DFT results

underdense amorphous InGaZnO4 of density 5.53 g/cm³, Zn atom (neighbours O at 1.88, 1.88, 1.95 and 2.03 Å; nearest metal In at 2.96 Å; 3.88 Å from the defect) at interstitial H (charge +1; as a hydroxyl; nearest metals Zn at 2.4 Å, In at 2.6 Å, In at 2.7 Å, Ga at 2.9 Å and In at 3.4 Å) by r2SCAN ΔSCF (remark: not checked against measurements; a learned potential made the glass; includes a lasting rearrangement of the glass; without the cell's charged background, about 0.2 eV higher per unit of positive charge) → Zn 2p BE shift vs. mean Zn BE of the defect-free film -0.25 eV